Q: What does r²SCAN+rVV10 give for InMe3 adsorbed on Si(100)-(2×1), with one F on each dimer atom (coverage 0.85 per nm², reacted: split into InC2H6F (with F from the surface, unbound) and CH3 (on Si), 1 In-C bond opened) (remark: not checked against measurements; other products may be lower)?
A: The ΔE_ads, reactive, from the gas phase (exothermic < 0) is -1.72 eV.

Task: estimate the r²SCAN-D4/SMD//B3LYP-D4 result for the aqueous reaction SiF3-NHSiH3 + HF + H3PO4 (Si–N cleavage, silicon nitride cluster model) (associative route in 1 M pre-associated etchant with 3 extra explicit solvent waters) (remark: this method missed its lab check; the change with temperature is unreliable; rough, as its top isn't a saddle; ωB97M-V's Si-N barriers are far below those from measured etch rates).
Answer: log10 of the per-bond transition state theory rate in s⁻¹ at 80 °C with 1 M preformed etchant complex 5.5 and log10 of the per-bond transition state theory rate in s⁻¹ at 160 °C with 1 M preformed etchant complex 7.2

Q: What does r²SCAN+rVV10 on rescaled rev-vdW-DF2 geometries give for Ga in place of one Si atom in the top plane of the Ni/Si-terminated NiSi(111) surface (axes b < a < c) (remark: the same calculation in rev-vdW-DF2 missed its lab check on pure metals)?
A: The substitution energy of Ga for Si (Ga referenced to gas-phase GaH3 minus 3/2 H2, Si to solid Si) is -1.64 eV and the segregation energy E_seg with respect to the same type of site at a depth of 4.9 Å (negative if this site is favoured) is -0.31 eV.

Q: What does ωB97X-D3(BJ) give for gaseous NiCl2(NMe3) (name: dichloro(trimethylamine)nickel)?
A: The distance from central Ni to ligand Cl is 2.143 Å, the interatomic distance d(Ni-N) is 2.043 Å, the ∠Cl–Ni–Cl is 145 deg, the smallest ∠(Cl–Ni–N) is 104 deg and the maximum Cl-Ni-N angle is 105 deg.

Task: estimate the CCSD(T)//ωB97X-D3(BJ) result for the gas-phase dissociative electron attachment e⁻ + GaMe(SH) → Ga(SH)⁻ + CH3 (remark: not checked against measurements).
Answer: Eth (thermochemical, 0 K) 0.83 eV

Q: What does rev-vdW-DF2//r²SCAN+rVV10 give for the etch step *AlCl + *Cl → AlCl2(g) (the Al is an adatom, and takes Cl from the terrace) on Al(111) at a terrace loading of 3.6 Cl/nm² (surface area of 1.10 nm² per cell) (remark: not checked against measurements; another form of the site takes a further ligand with no barrier; other bonds change too; the open-shell product is less sure)?
A: The ΔEr for forming the separated products is 1.60 eV.

Q: What does transition-state theory on r²SCAN-D4//PBE0-D3(BJ) give for the gas-phase reaction Hf(OEt)4 + HF → HfF(OEt)3 + EtOH (remark: not checked against measurements; the saddle lies below the separated products; the reactants first form a complex; the barrier from the reactants' complex may be much higher; at the collision or kT/h limit)?
A: The log10 of the reaction frequency per molecule (s⁻¹) in 100 Pa of co-reactant at 200 °C is 6.9.

Task: estimate the r²SCAN+rVV10 result for COS adsorbed on bare Ge(100), with buckled dimers (p(2×2)) (coverage 0.78 per nm², intact) (remark: this method missed its lab check).
Answer: adsorption energy (negative if bound) -1.10 eV

Task: estimate the rev-vdW-DF2 result for Mg_Si in CoSi2(111) (Si termination, depth 4.5 Å).
Answer: z(Mg) − z(top atoms of clean surface) -4.48 Å, Mg displacement from the ideal lattice site 0.05 Å, nearest Mg–Co separation 2.42 Å, nearest Mg–Si separation 2.70 Å, Bader charge on Mg 1.48 e and maximum displacement of the host atoms 0.15 Å

Task: estimate the LAK on r²SCAN geometries result for an O atom (bonded to 3 Ga; 3.46 Å from the defect) at an O vacancy holding one H (charge +1; as H on metal; the missing O was bonded to 3 Ga; nearest metals Ga at 1.8 Å, Ga at 2.2 Å, Ga at 2.4 Å, Ga at 3.3 Å and Ga at 3.5 Å) in amorphous Ga-Zn oxide (Ga:Zn = 5:1) (remark: such values missed their lab check; a learned potential made the glass).
Answer: ¹⁷O quadrupole coupling constant (C_Q) 4.94 MHz

Task: estimate the RPBE//rev-vdW-DF2 result for NH2 adsorbed on Al-terminated θ-CuAl2(001) (in-plane cell area 1.46 nm²) (remark: not checked against measurements).
Answer: mean formation energy per adsorbate at 0.7 per nm², against NH3(g) and H2(g) -0.85 eV, mean formation energy per adsorbate at 2.7 per nm², against NH3(g) and H2(g) -0.75 eV and mean formation energy per adsorbate at 5.5 per nm², against NH3(g) and H2(g) -0.62 eV

Task: estimate the DFT-PBEsol result for a 5-atom Ag cluster on bare Ta-terminated θ-TaN(0001) (most stable horizontal arrangement).
Answer: shortest intracluster Ag–Ag distance 2.90 Å, nearest-neighbour distance to surface Ta 2.76 Å, Bader charge transfer from the cluster to the support (positive when the cluster loses electrons) -1.80 e, μ_spin(cluster), Hirshfeld 0.0 μ_B and adhesion energy from a single-point free-cluster reference at the supported geometry (positive if bound) 10.76 eV

Task: estimate the r²SCAN+rVV10 result for the etch step *AlF3 + HF(g) → *AlF3-F + H (on 1 O) (HF splitting its H-F bond) on fluorinated α-Al2O3(1-102), with 8.2 terminal F and 8.2 bridging F per nm² (simulation cell of 1.22 nm²) (remark: the saddle covers only a later part of the step; the surface is metastable, as it has a lower form; charges from the smooth valence density).
Answer: Bader charge of the reacting O atom at the transition state -1.59 e, Bader charge of the reacting Al atom at the transition state 2.54 e, Bader charge of the reacting F atom at the transition state -0.78 e and Bader charge of the reacting H atom at the transition state 0.71 e

Q: What does harmonic transition-state theory on optB88-vdW//rev-vdW-DF2 give for the reaction Rh(C2H4)2(Cp)* → Rh(cyclo[CCHCHCHCH])(C2H4)2* + H* on Rh(111) precovered with 1.3 (Cp) per nm² (1.57 nm² cell) (remark: the same calculation in rev-vdW-DF2 missed its lab check on clean surfaces' barriers; any barrier to entering the layer is left out; may be too fast, as any rise to the separated fragments isn't counted)?
A: The log10 of the reactive sticking coefficient at 300 °C, neglecting site blocking by the layer is 0.0.

Q: What does rev-vdW-DF2 give for Al(N(CH3)2)(C2H5)2 adsorbed on Al/Sc-terminated Al3Sc(111) (remark: this method missed its lab check on binding energies)?
A: The adsorption free energy in the harmonic approximation at 200 °C and 10 Pa is -0.32 eV, the adsorption free energy in the harmonic approximation at 300 °C and 10 Pa is -0.01 eV and the adsorption free energy in the harmonic approximation at 400 °C and 10 Pa is 0.31 eV.

Q: What does rev-vdW-DF2 give for the reaction Al(CH3CH(CH2)CH3)2Cl* → Al(CH3CH(CH2)CH3)Cl* + CH3CH(CH2)CH3* on Al/Ni-terminated NiAl(110)?
A: The stretched Al-C bond length in the TS geometry (bond breaking) is 2.83 Å, the magnitude of the imaginary vibrational wavenumber at the saddle point, slab kept rigid is 44 cm⁻¹, the q_Bader(ads) at the TS is -0.27 e and the zero-point energy correction to the forward activation energy is 0.00 eV.

Task: estimate the binary-encounter-Bethe (BEB) theory on Hartree-Fock orbitals with an ωB97M-V threshold result for gaseous pyridazine (remark: not checked against measurements).
Answer: total ionization cross section at an incident electron energy of 10 eV 0.126 Å², total ionization cross section at an incident electron energy of 12 eV 0.622 Å², total ionization cross section at an incident electron energy of 15 eV 1.69 Å², total ionization cross section at an incident electron energy of 20 eV 3.72 Å², total ionization cross section at an incident electron energy of 30 eV 7.17 Å² and total ionization cross section at an incident electron energy of 50 eV 10.3 Å²

Q: What does r²SCAN+rVV10 give for the reaction HCl(g) → Cl(surface) + 1/2 H2(g) on bare GaAs(110) following chlorine adsorption, 8.9 × 10¹⁴ cm⁻² Cl added (surface area of 1.35 nm² per cell) (remark: this method missed its lab check on metals; a rebuilt layer, which a real surface needn't reach)?
A: The coverage-averaged reaction energy, 0 → this coverage is -0.83 eV.

Task: estimate the ωB97M-V//ωB97X-D3(BJ) result for the gas-phase reaction between IrCl3 and SiH3 yielding IrCl2 and SiH3Cl by abstraction (remark: this method missed its lab check on transition metals' reaction enthalpies; strong spin-orbit coupling is left out).
Answer: molar reaction enthalpy ΔrH at T = 298 K -238.8 kJ mol⁻¹, free enthalpy of reaction ΔrG at 100 °C and 1 bar -230.3 kJ mol⁻¹, free enthalpy of reaction ΔrG at 200 °C and 1 bar -227.8 kJ mol⁻¹, free enthalpy of reaction ΔrG at 300 °C and 1 bar -225.2 kJ mol⁻¹ and free enthalpy of reaction ΔrG at 400 °C and 1 bar -222.6 kJ mol⁻¹

Task: estimate the RPBE//rev-vdW-DF2 result for the reaction CCHCHO* → CCHCO* + H* on Ru(0001).
Answer: forward barrier Ea,fwd, referenced to the adsorbed reactant 0.50 eV

Task: estimate the ωB97M-V/C-PCM//B3LYP-D4 result for aqueous Sn–N bond cleavage by H2O in Sn(OH)3-NHSn(OH)3 (oxidized Sn nitride surface cluster) (model with 3 extra explicit waters, bond hydrolysis in pure water) (remark: this method missed its lab check; the metal has fewer neighbors than in many solids, so may react far more easily than its film; the metal may hold too few waters; ωB97M-V's barriers on metals are below measured ones; forms with a further bridge, which can be much lower, were left out).
Answer: Gibbs free energy of activation ΔG‡ at 25 °C for the greatest climb from the reactants or any previously reached minimum 52.6 kJ mol⁻¹ and log10 of the reaction rate per bond in 1/s from the Eyring equation for pure water at 25 °C 3.6

Task: estimate the scalar-relativistic MP2 result for a free pair of neutral lithium and osmium atoms (lowest electronic state found, relative to the separated-atom limit) (remark: not checked against measurements; lacks spin-orbit coupling, which matters here).
Answer: pair potential V(r) at r = 1.3 Å 7.015 eV, pair potential V(r) at r = 1.4 Å 4.366 eV, pair potential V(r) at r = 1.5 Å 2.580 eV, pair potential V(r) at r = 1.6 Å 1.311 eV, pair potential V(r) at r = 1.8 Å -0.283 eV and pair potential V(r) at r = 2 Å -1.062 eV

Q: What does r²SCAN+rVV10 give for B-substituted wurtzite GaN (4.17% cation-site substitution) ((0001) film, +1% biaxial strain, one Ga46B2N48 SQS)?
A: The mean Born effective charge of Ga, ⊥ c is 2.64 e, the mean transverse (Born) effective charge Z*T of Ga for displacement and polarization along c is 2.77 e, the mean Born effective charge of B, ⊥ c is 2.42 e, the mean transverse (Born) effective charge Z*T of B for displacement and polarization along c is 2.38 e, the mean Born effective charge of N, ⊥ c is -2.63 e and the mean transverse (Born) effective charge Z*T of N for displacement and polarization along c is -2.75 e.

Q: What does scalar-relativistic LDA give for a free pair of neutral nickel and zirconium atoms (lowest electronic state found, relative to the separated-atom limit) (remark: not checked against measurements)?
A: The pair potential V(r) at r = 0.25 Å is 11304.5 eV, the pair potential V(r) at r = 0.3 Å is 7310.0 eV, the pair potential V(r) at r = 0.35 Å is 4874.1 eV, the pair potential V(r) at r = 0.4 Å is 3395.6 eV, the pair potential V(r) at r = 0.45 Å is 2420.3 eV and the pair potential V(r) at r = 0.5 Å is 1763.0 eV.